First-principles data

baddeleyite-type HfO₂, defect pair of a La substitutional on Hf and an O vacancy defect, charge 0, spin 1/2, on the O site with 3 Hf at a mean 2.08 Å, about C1 symmetry, nucleus: O with 4 Hf at 2.15 to 2.29 Å, 2.17 Å from the atom with the most spin by hybrid DFT (HSE06) → isotropic hyperfine parameter a for ¹⁷O -19.1 MHz, A_dip(¹⁷O) (A∥ = A_iso + 2A_dip) -5.55 MHz, nuclear quadrupole coupling constant of ¹⁷O 0.54 MHz, asymmetry parameter of the electric-field-gradient (EFG) tensor 0.46, integrated spin magnetization in the atom's Voronoi volume 0.087 electrons, local s-channel spin population (PAW-sphere projection) 0.002 electrons
InGaZnO₄ in P2/m, Cr substitutional on Ga, Ga and Zn ordered in rows, charge 0, spin 3/2, about Cs symmetry, nucleus: O with 1 Ga at 1.86 Å, 1 Cr at 1.94 Å and 1 Zn at 2.01 Å, 1.94 Å from the atom with the most spin, mean of 2 alike by hybrid DFT (HSE06) → isotropic hyperfine parameter a for ¹⁷O -7.15 MHz, A_dip(¹⁷O) (A∥ = A_iso + 2A_dip) 2.15 MHz, nuclear quadrupole coupling constant of ¹⁷O 4.57 MHz, asymmetry parameter of the electric-field-gradient (EFG) tensor 0.42, integrated spin magnetization in the atom's Voronoi volume 0.038 electrons, local s-channel spin population (PAW-sphere projection) 0.002 electrons
β-Ga2O3 in C2/m, vacancy of O, charge +1, spin 1/2, on the O site with 3 Ga at a mean 1.91 Å, about Cs symmetry, nucleus: O with 4 Ga at 1.92 to 2.09 Å, 4.23 Å from the atom with the most spin by hybrid DFT (HSE06) (remark: this charge is never the stable one) → isotropic hyperfine parameter a for ¹⁷O -24.1 MHz, A_dip(¹⁷O) (A∥ = A_iso + 2A_dip) -2.46 MHz, nuclear quadrupole coupling constant of ¹⁷O -2.61 MHz, asymmetry parameter of the electric-field-gradient (EFG) tensor 0.82, integrated spin magnetization in the atom's Voronoi volume 0.019 electrons, local s-channel spin population (PAW-sphere projection) 0.003 electrons
quartz (SiO₂) in P3₂21, defect pair of a Sn substitutional on Si and a native O interstitial, charge +2, spin 1, about C1 symmetry, nucleus: O with 1 O at 1.22 Å, part of the defect and with the most spin by PBEsol on HSE06 geometries → isotropic hyperfine parameter a for ¹⁷O -13.3 MHz, A_dip(¹⁷O) (A∥ = A_iso + 2A_dip) 49.8 MHz, nuclear quadrupole coupling constant of ¹⁷O -8.98 MHz, integrated spin magnetization in the atom's Voronoi volume 1.085 electrons
corundum (Al₂O₃), Al vacancy defect, charge -2, spin 1/2, about C1 symmetry, nucleus: O with 3 Al at 1.77 to 1.84 Å, 2.7 Å from the atom with the most spin by hybrid DFT (HSE06) → isotropic hyperfine parameter a for ¹⁷O -4.54 MHz, A_dip(¹⁷O) (A∥ = A_iso + 2A_dip) -4.59 MHz, nuclear quadrupole coupling constant of ¹⁷O 3.98 MHz, asymmetry parameter of the electric-field-gradient (EFG) tensor 0.16, integrated spin magnetization in the atom's Voronoi volume 0.024 electrons, local s-channel spin population (PAW-sphere projection) 0.001 electrons
cubic Y₂O₃, native O interstitial, charge -1, spin 1/2, about C1 symmetry, nucleus: O with 4 Y at 2.26 to 2.46 Å and 1 O at 2.29 Å, part of the defect and with the most spin by PBEsol on HSE06 geometries (remark: this charge is never the stable one) → isotropic hyperfine parameter a for ¹⁷O -28.4 MHz, A_dip(¹⁷O) (A∥ = A_iso + 2A_dip) -81.4 MHz, nuclear quadrupole coupling constant of ¹⁷O -9.69 MHz, integrated spin magnetization in the atom's Voronoi volume 0.536 electrons
baddeleyite (ZrO₂), defect pair of an O vacancy defect and an interstitial H atom, charge -2, spin 1/2, on the O site with 4 Zr at a mean 2.21 Å, about C1 symmetry, nucleus: O with 3 Zr at 2.05 to 2.15 Å, 5.19 Å from the atom with the most spin by PBEsol on HSE06 geometries → isotropic hyperfine parameter a for ¹⁷O -5.20 MHz, A_dip(¹⁷O) (A∥ = A_iso + 2A_dip) -0.84 MHz, nuclear quadrupole coupling constant of ¹⁷O -0.83 MHz, integrated spin magnetization in the atom's Voronoi volume 0.009 electrons
4H-SiC, defect pair of an O substitutional on C and an O substitutional on C, 4H polytype, charge +1, spin 1/2, on the hexagonal site of C and the hexagonal site of C, about C1 symmetry, nucleus: O with 2 Si at 1.68 to 1.71 Å, part of the defect, 2.32 Å from the atom with the most spin by hybrid DFT (HSE06) (remark: this charge is never the stable one) → isotropic hyperfine parameter a for ¹⁷O -77.9 MHz, A_dip(¹⁷O) (A∥ = A_iso + 2A_dip) -9.58 MHz, integrated spin magnetization in the atom's Voronoi volume 0.080 electrons, local s-channel spin population (PAW-sphere projection) 0.008 electrons, site-projected net spin of p character (PAW sphere) 0.041 electrons